DFT results

According to r²SCAN+D3(BJ), a 2D sheet of HfSnPtSe<sub>6</sub> (R3, No. 146) (2L) has a reciprocal of the direction-averaged inverse hole effective mass of 0.339 m₀. According to PBEsol+D3(BJ), Bi<sub>4</sub>Se<sub>3</sub>O<sub>4</sub> (Amm2, No. 38) (remark: doubtful) has a reciprocal of the direction-averaged inverse hole effective mass of 0.411 m₀. According to r²SCAN+D3(BJ)-ATM+SOC, YSI (Pmmn, No. 59) has a reciprocal of the direction-averaged inverse hole effective mass of 0.608 m₀. At the PBEsol level, Sc<sub>2</sub>AlInN<sub>4</sub> (Pm, No. 6) (remark: doubtful) shows a reciprocal of the direction-averaged inverse hole effective mass of 2.053 m₀. According to LDA, Cd2ZnHg3S5Te (P1) (remark: doubtful: the gap is so narrow that the bands may be inverted) has a reciprocal of the direction-averaged inverse hole effective mass of 0.096 m₀. According to PBEsol, Ba2YO3F (P4/nmm) has a reciprocal of the direction-averaged inverse hole effective mass of 1.170 m₀. According to rVV10, a 2D sheet of W<sub>3</sub>Mo<sub>2</sub>S<sub>6</sub>Se<sub>4</sub> (Cm, No. 8) (1L) has a reciprocal of the direction-averaged inverse hole effective mass of 0.521 m₀. According to r²SCAN+D3(BJ), W<sub>2</sub>S<sub>3</sub>Te (P2/m, No. 10) has a reciprocal of the direction-averaged inverse hole effective mass of 0.787 m₀, a shear modulus (VRH average) of 39.27 GPa, a VRH-averaged elastic modulus E of 95.30 GPa and a Hill-averaged Poisson ratio of 0.213.